Compound, Case, Functional, Remark, ¹⁷O quadrupolar coupling constant C_Q [MHz]
amorphous InGaZnO4, "O atom (bonded to 2 In and 1 Ga; 3.02 Å from the defect) at interstitial H (charge -1; as a hydroxyl; nearest metals Ga at 2.4 Å, In at 2.6 Å, Ga at 2.7 Å, Zn at 2.8 Å and In at 3.3 Å)", LAK on r2SCAN geometries, "such values missed their lab check; a learned potential made the glass; it may ionize in a larger cell; metals trap two of the electrons, and in HSE06 such forms are almost never as stable as charge +1", 5.54